amorphous La65Al22Si13 oxide was studied in r2SCAN (remark: a learned potential made the glass), where its calculated electronic band gap taking tail states into account equals 4.14 eV. non-crystalline SiSrNaOx (Si:Sr:Na = 78:16:6) was studied in r2SCAN+rVV10 (remark: a learned potential made the glass), where its density ρ equals 2.667 g/cc, its Young's modulus E equals 59.5 GPa, its average cation coordination number equals 4.44, its bond length averaged over all bonds equals 1.899 Å and its E_form equals -3.02 eV per atom.